Computed values

When pyrochlore Lu2Zr2O7 is calculated with TASK, the calculated band-gap energy is 3.87 eV. When ordered In0.8Ga0.2P0.8Sb0.2 (Imm2, orthorhombic) is calculated with r2SCAN+SOC, the calculated band-gap energy is 0.34 eV. When V3Al (Pm-3n, cubic) is calculated with HSE12s, the calculated band-gap energy is 0.00 eV. When it is measured, the band gap is 0 eV (A15, a metal, no gap). We ran PBEsol+DMFT on VS2 (Pa-3, cubic) (in the unit cell of MnS2) and found that its calculated band-gap energy is 1.29 eV. When Au2PtIn (I4/mmm, tetragonal) is calculated with HISS+SOC, the calculated band-gap energy is 0.00 eV. When Ba4N2HCl (R-3m) is calculated with r2SCAN, the calculated band-gap energy is 1.32 eV. When Rh2CuAl (I4/mmm) (on the lattice of Pt2CuAl) is calculated with HSE06, the calculated band-gap energy is 0.00 eV. When YPdAlSi2 (I-4m2) is calculated with BEEF-vdW, the calculated band-gap energy is 0.00 eV. When ordered ScSe0.5S0.5 (R3m, rhombohedral) is calculated with HISS, the calculated band-gap energy is 0.00 eV. When HfSb2 (I4/mmm, tetragonal) is calculated with HSE06, the calculated band-gap energy is 0.00 eV. We ran rev-vdW-DF2 on Sc3Ru2Cd (P4/mmm, tetragonal) and found that its calculated band-gap energy is 0.00 eV. When CdPbAs2 (P-4m2, tetragonal) is calculated with HSEsol, the calculated band-gap energy is 0.00 eV. We ran SCAN on A15 V3Pt (Pm-3n, cubic) and found that its calculated band-gap energy is 0.00 eV. Experimentally, it has a band gap of 0 eV (A15, a metal, no gap). We ran HSE06 on In3Ga3Sb2As4 (Cm) and found that its calculated band-gap energy is 0.32 eV. When BSi2P (I-42d, tetragonal) (under 12 GPa pressure) is calculated with r2SCAN+rVV10, the calculated band-gap energy is 0.37 eV. When In2SMoO8 (Cmmm) is calculated with HSE06, the calculated band-gap energy is 1.80 eV.